{"formula": "Ta2As3P", "sg": "C2/m, no. 12", "case": "Sb dopant on an As site (SbAs) (8-fold site), 1 of 18 replaced", "xc": "GGA-PBEsol", "substitutional energy [eV]": 0.87}
{"formula": "TaNb4Cu4Si4", "sg": "I4/m", "case": "Zn substituting for Cu, 1 in 8", "xc": "HSE", "substitutional energy [eV]": 0.24}
{"formula": "ZnInGeN3", "sg": "P2_1, no. 4", "case": "Al dopant on a Ge site (AlGe), 1 of 6 replaced", "xc": "SevenNet-l3i5 (machine-learned potential)", "substitutional energy [eV]": -1.53}
{"formula": "Pt2SnSi2", "sg": "P6_3/mmc, no. 194", "case": "Ga dopant on a Sn site (GaSn), 1 of 8 replaced", "xc": "BLYP", "remark": "doubtful: it includes the strain energy of another functional's geometry", "substitutional energy [eV]": -0.49}
{"formula": "Ta4SiSe8", "sg": "F-43m, no. 216", "case": "Sb dopant on a Si site (SbSi), 1 of 4 replaced", "xc": "SevenNet-0 (machine-learned potential)", "substitutional energy [eV]": 0.62}
{"formula": "CrV2WN4", "sg": "P-6m2", "case": "O substituting for N (next to 3 V and 3 W), 1 in 16", "xc": "GGA-PBEsol", "substitutional energy [eV]": -0.08}
{"formula": "Pd2TlSe3", "sg": "P-3m1, no. 164", "case": "Co dopant on a Pd site (CoPd) (6-fold site), 1 of 12 replaced", "xc": "r²SCAN", "substitutional energy [eV]": 0.30}
{"formula": "ScCoAl5", "sg": "P4/mmm, no. 123", "case": "Mn dopant on a Co site (MnCo), 1 of 4 replaced", "xc": "TM", "substitutional energy [eV]": 1.18}